Q: What does transition-state theory on rev-vdW-DF2//r²SCAN+rVV10 give for the reaction MoO2Cl2 → MoOCl2* + O* at a full inhibitor layer of butanal (bound by butanal → C4H7O* + ½ H2; 4.0 per nm²) on bare W(110) slab (1.48 nm² cell, gas at 10 Pa) (remark: not checked against measurements; the inhibitors move aside, over an unknown barrier; with estimated vibrations)?
A: The log10 k_r (reverse reaction, k_r in s⁻¹) at 400 °C is 9.4 and the log10 of the site-normalized forward reaction rate in s⁻¹ at 400 °C, treating the reaction as irreversible is 4.2.

Q: What does transition-state theory on optB88-vdW//r²SCAN+rVV10 give for the reaction MoCl5 → MoCl4* + Cl* at a full inhibitor layer of acetylacetone (enol) (bound by Hacac → C5H7O2* + ½ H2; 2.5 per nm²), less one molecule per cell, on bare Ru(0001) (1.57 nm² cell, gas at 10 Pa) (remark: not checked against measurements; its electronic state is in doubt; with estimated vibrations)?
A: The log10 k_r (reverse reaction, k_r in s⁻¹) at 400 °C is 8.7 and the log10 of the reactive uptake coefficient at 400 °C is 0.0.

Q: What does transition-state theory on ωB97M-V//r²SCAN+rVV10 give for the reaction O-H* + Mo(NtBu)2(NMe2)2 → O-Mo(NtBu)2(NMe2)* + HNMe2 (Mo(NtBu)2(NMe2)2 = bis(tert-butylimido)bis(dimethylamido)molybdenum) at a full inhibitor layer of acetylacetone (enol) (bound by Hacac + OH* → C5H7O2* + H2O; 3.6 per nm²), less one molecule per cell, on amorphous Al2O3 with 7.2 OH per nm² (1.11 nm² cell, gas at 10 Pa) (remark: not checked against measurements; a lower path may exist; one patch of a glass that a learned potential made; the slab has a lower form; with estimated vibrations)?
A: The log10 k_r (reverse reaction, k_r in s⁻¹) at 250 °C is 8.3 and the log10 of the reactive uptake coefficient at 250 °C is -19.5.

Task: estimate the transition-state theory on r²SCAN+rVV10 result for the reaction Mo(NtBu)2(NMe2)2 → Mo(NtBu)2(NMe2)* + NMe2* (Mo(NtBu)2(NMe2)2 = bis(tert-butylimido)bis(dimethylamido)molybdenum) at a full inhibitor layer of acetylacetone (enol) (bound by Hacac → C5H7O2* + ½ H2; 3.3 per nm²), less one molecule per cell, on bare Mo(110) slab (1.54 nm² cell, gas at 10 Pa) (remark: not checked against measurements; a product has no bond to the surface, and might desorb; with estimated vibrations).
Answer: log10 k_r (reverse reaction, k_r in s⁻¹) at 250 °C -0.6

Task: estimate the transition-state theory on HSE06-D3(BJ)//r²SCAN+rVV10 result for the reaction OH* + Hacac → acac* + H2O (Hacac = acetylacetone (enol)) on amorphous WO₃ surface bearing 4.1 OH groups per square nanometer, a model of the native oxide on W metal (1.46 nm² cell, gas at 10 Pa) (remark: r2SCAN+rVV10 missed its lab check on sticking probabilities; one patch of a glass that a learned potential made; other bonds change too; with estimated vibrations).
Answer: log10 k_r (reverse reaction, k_r in s⁻¹) at 250 °C 8.7

Q: What does transition-state theory on rev-vdW-DF2//r²SCAN+rVV10 give for the reaction [C2H3O2]* + Hf(OtBu)4 → OtBu* + [C2H3O2]Hf(OtBu)3* (Hf(OtBu)4 = tetrakis(tert-butoxo)hafnium) at a full inhibitor layer of acetic acid (bound by AcOH + OH* → C2H3O2* + H2O; 6.7 per nm²) on a-HfO₂ (6.7 OH/nm²) (1.19 nm² cell, gas at 10 Pa) (remark: not checked against measurements; from a constrained structure, not a true saddle; one patch of a glass that a learned potential made; other bonds change too; with estimated vibrations)?
A: The log10 k_r (reverse reaction, k_r in s⁻¹) at 250 °C is 11.4.

Q: What does transition-state theory on optB88-vdW//r²SCAN+rVV10 give for the reaction [C4H9O3P]H* + MoCl5 → [C4H9O3P]MoCl4* + HCl at a full inhibitor layer of butylphosphonic acid (bound by BuPO3H2 + OH* → PC4H10O3* + H2O; 0.7 per nm²) on methylated a-SiO₂ (SiOCH model) with 2.8 Si-CH₃ and 1.4 OH per nm² (1.45 nm² cell, gas at 10 Pa) (remark: not checked against measurements; a chelated product may be lower; one patch of a glass that a learned potential made; the slab may have a lower form; with estimated vibrations)?
A: The log10 k_r (reverse reaction, k_r in s⁻¹) at 400 °C is 11.0, the E_a for desorption of the gaseous product (Arrhenius, 400 °C) is 0.45 eV and the log10[k_des(product) (s⁻¹)] at 400 °C is 10.4.

Task: estimate the transition-state theory on r²SCAN+rVV10 result for the reaction Ru(EtCp)2 → C14H17Ru* + H* (by C-H scission, on the surface's metal atoms; Ru(EtCp)2 = bis(ethylcyclopentadienyl)ruthenium) on clean TiN(100) surface (1.16 nm² cell, gas at 10 Pa) (remark: this method missed its lab check on sticking probabilities; crowded by its periodic images).
Answer: log10 k_r (reverse reaction, k_r in s⁻¹) at 250 °C 3.9 and log10 of the reactive uptake coefficient at 250 °C -7.1

Task: estimate the transition-state theory on ωB97M-V//r²SCAN+rVV10 result for the reaction N-H* + Hf(OtBu)4 → N-Hf(OtBu)3* + tBuOH (Hf(OtBu)4 = tetrakis(tert-butoxo)hafnium) at a full inhibitor layer of acetic acid (bound by AcOH + NH2* → C2H3O2* + NH3; 4.3 per nm²), less one molecule per cell, on amorphous Si3N4 with 4.3 NH2 and 4.3 NH per nm² (1.16 nm² cell, gas at 10 Pa) (remark: not checked against measurements; its edge-sharing tetrahedra may be unusually reactive; one patch of a glass that a learned potential made; the slab has a lower form; with estimated vibrations).
Answer: log10 k_r (reverse reaction, k_r in s⁻¹) at 250 °C 8.7 and log10 of the reactive uptake coefficient at 250 °C -18.6

Q: What does transition-state theory on r²SCAN+rVV10 give for the reaction [C4H9S]* + MoCl5 → Cl* + [C4H9S]MoCl4 at a full inhibitor layer of butanethiol (bound by BuSH + OH* → C4H9S* + H2O; 5.6 per nm²) on OH-covered Cu₂O(100) (5.6 bridging OH per nm²), a model for native Cu oxide (1.43 nm² cell, gas at 10 Pa) (remark: not checked against measurements; a higher saddle may lie on the way; a surface atom is drawn up, over an unknown barrier; from a constrained structure, not a true saddle; includes a rearrangement of the surface; other bonds change too; the top may be a constrained point on the way into the layer; with estimated vibrations)?
A: The log10 k_r (reverse reaction, k_r in s⁻¹) at 400 °C is 5.3.

Task: estimate the transition-state theory on r²SCAN+rVV10 result for the reaction MoCl5 → MoCl4* + Cl* at a full inhibitor layer of butanal (bound by butanal → C4H7O* + H*; 3.8 per nm²), less one molecule per cell, on pristine C54-TiSi₂(001) (1.57 nm² cell, gas at 10 Pa) (remark: not checked against measurements; an unconfirmed saddle; other bonds change too; the inhibitors move aside, over an unknown barrier; the slab has a lower form; with estimated vibrations).
Answer: log10 k_r (reverse reaction, k_r in s⁻¹) at 400 °C 6.2 and log10 of the reactive uptake coefficient at 400 °C 0.0

Task: estimate the transition-state theory on ωB97M-V//r²SCAN+rVV10 result for the reaction O-H* + Hf(MeCp)2Me(OMe) → O-Hf(MeCp)2(OMe)* + CH4 (Hf(MeCp)2Me(OMe) = methoxo(methyl)bis(methylcyclopentadienyl)hafnium) on a-Ta₂O₅ (4.7 OH/nm²) (1.27 nm² cell, gas at 10 Pa) (remark: r2SCAN+rVV10 missed its lab check on sticking probabilities; one patch of a glass that a learned potential made; the slab has a lower form).
Answer: log10 k_r (reverse reaction, k_r in s⁻¹) at 250 °C -8.1 and log10 of the reactive uptake coefficient at 250 °C 0.0